- S at the [0001] Σ13 (31-40) symmetric tilt grain boundary in hcp Ru, one solute per 0.83 nm² of boundary area: DFT (PBEsol) (remark: only its sign in r2SCAN was checked against measurements) Rice-Wang embrittlement energy per solute atom, signed negative for embrittlers and positive for cohesion enhancers, solute at its lowest-energy site on either fracture surface -2.66 eV
- diffusion of the interstitial N along the (114)[1-10] symmetric tilt grain boundary in C11b WSi2: RPBE (remark: not checked against measurements) migration energy barrier in the [1-10] direction 1.49 eV, migration energy barrier in the [22-1] direction 1.49 eV, lowest-direction migration energy relative to bulk 0.68 eV, migration barrier in the easiest direction minus the bulk's, plus the segregation energy -1.42 eV
- F-bearing amorphous SiO2, rearranged, one impact of a neutral 25 eV Ar atom, incident along the normal, aimed at a point 0.1 Å from the highest atom, which is F, on a line that passes 0.10 Å from F 0.8 Å above the top and 1.02 Å from Si 0.4 Å below the top, slab at 0 K: r2SCAN molecular dynamics (remark: the total energy wasn't well conserved; one trajectory, not a mean; a learned potential made the glass) max. recoil energy (target O atoms) 1.95 eV, max. recoil energy (target Si atoms) 4.22 eV, max. recoil energy (target F atoms) 12.45 eV
- amorphous In-Ga-Zn oxide (In:Ga:Zn = 2:3:1), O atom (bonded to 1 In, 2 Ga and 1 Zn; 3.69 Å from the defect) at an O vacancy holding two H (charge +2; as one H on metal and a hydroxyl; the missing O was bonded to 2 In and 1 Ga; nearest metals Ga at 1.8 Å, In at 2.1 Å, In at 2.5 Å, Ga at 2.9 Å and Zn at 3.1 Å): HSE06 on r2SCAN geometries (remark: such values missed their lab check; a learned potential made the glass) electric quadrupole coupling constant C_Q of the O-17 nucleus -1.35 MHz
- amorphous-phase Ga2O3, O atom (bonded to 3 Ga; 3.20 Å from the defect) at an O vacancy holding two H (charge +2; as one H on metal and a hydroxyl; the missing O was bonded to 3 Ga; nearest metals Ga at 1.8 Å, Ga at 1.8 Å, Ga at 2.3 Å, Ga at 2.9 Å and Ga at 3.3 Å): r2SCAN meta-GGA (remark: not checked against measurements; a learned potential made the glass; without the cell's charged background, about 0.2 eV higher per unit of positive charge; with the core hole its sign may differ) initial-state O 1s core-level binding energy shift relative to the O average in the defect-free film -0.35 eV, initial-state ΔBE(O 1s) vs. the same atom without the defect 0.26 eV
- Mo(110) (clean), band of the up-and-down vibration of H bonded to three Mo (mixed with the in-plane vibration of H bonded to three Mo; one mode per cell) at the reacting site before the step Me* + H* → CH4 (earlier: CH4 dissociates at a bond to H), A_cell = 1.1 nm²: rev-vdW-DF2 (remark: not checked against measurements) surface-normal component of the infrared intensity per cell 0.3 km/mol
- wurtzite GaN, Zn_Ga-V_N, spin magnetic moments of 0 and 1 μB in charge states +2 and +1, respectively: DD-r2SCAN (remark: one charge is never the lowest (negative U); such values missed their lab check) Franck–Condon relaxation energy in charge state +2 after a vertical transition from charge state +1 0.90 eV, Huang–Rhys factor S for relaxation in charge state +2 from the geometry of charge state +1 39, effective vibrational energy ħΩ of the charge +2 state along the +2/+1 configuration coordinate 20 meV, Franck–Condon relaxation energy in charge state +1 after a vertical transition from charge state +2 0.98 eV, Huang–Rhys factor S for relaxation in charge state +1 from the geometry of charge state +2 39, effective vibrational energy ħΩ of the charge +1 state along the +2/+1 configuration coordinate 22 meV
- Al (111) surface, no adsorbates, etch step CH3F(g) → CH3 (on 1 Al) + F (on 1 Al) (CH3F breaking its C-F bond), A = 1.10 nm² per surface cell: transition-state theory on r2SCAN+rVV10 (remark: not checked against measurements) log10 r (r in s⁻¹ per free site) from the gas phase at 1 Torr, 25 °C -3.3, log10 r (r in s⁻¹ per free site) from the gas phase at 1 Torr, 250 °C -0.4, log10 r (r in s⁻¹ per free site) from the gas phase at 1 Torr, 600 °C 1.5, log10 of the kinetic constant in s⁻¹ for the adsorbed molecule passing over the barrier at 25 °C 3.5, log10 of the kinetic constant in s⁻¹ for the adsorbed molecule passing over the barrier at 250 °C 7.3
- C-type Y2O3, Ca_Y-Si_Y, charge -1, spin 1/2, on the Y site with 6 O at a mean 2.28 Å and the Y site with 6 O at a mean 2.28 Å, about C1 symmetry, nucleus: O with 4 Y at 2.23 to 2.30 Å, 4.25 Å from the atom with the most spin: HSE06 hybrid DFT (remark: this charge is never the stable one) p contribution to the site's PAW-sphere spin magnetisation 0.014 electrons
- gaseous Mg(EtCp)(NH2), name: amido(ethylcyclopentadienyl)magnesium: binary-encounter-Bethe (BEB) theory on Hartree-Fock orbitals with an ωB97M-V threshold (remark: not checked against measurements) peak position of the electron-impact ionization cross section 72 eV
- diffusion of Co along the coincidence interface between Cu(111) and Ti-terminated TiN(111), coincidence-site match of 4:3 surface cells, θ = 30°, TiN strain -2.4%, -2.4%: r2SCAN meta-GGA (remark: this method missed its lab check; an idealized interface) energy of substitutional Co above the most favourable Co configuration there 0.00 eV
- non-crystalline In–Ga–Zn oxide with [In]:[Ga]:[Zn] = 3:1:1, O atom (of a hydroxyl; neighbours In at 2.10 Å (which has 5 O), Zn at 2.24 Å (4 O), In at 2.28 Å (6 O); H at 0.975 Å; 0.97 Å from the defect) at interstitial H (charge -1; as a hydroxyl; nearest metals Ga at 2.5 Å, In at 2.6 Å, In at 2.7 Å, Zn at 2.8 Å and In at 2.8 Å): LAK ΔSCF on r2SCAN geometries (remark: a learned potential made the glass; it may ionize in a larger cell; metals trap two of the electrons, and in HSE06 such forms are almost never as stable as charge +1; without the cell's charged background, about 0.2 eV higher per unit of positive charge) O 1s XPS binding energy shift vs. the mean over O atoms in the defect-free film 1.02 eV